Simulation summary

formula  space group  case  functional  calculated band gap [eV]
SnGeN2  Ima2  -  HSE06@PBE  1.30
YLaSi2O7  C2, No. 5  -  HSE06  6.52
Al5P3As2  R3m, No. 160  (11-20) surface plane, film thickness 3.9 Å  HSE06  2.84
InGaNAs  P3m1  (11-20) surface, 3.7 Å film  PBE  1.31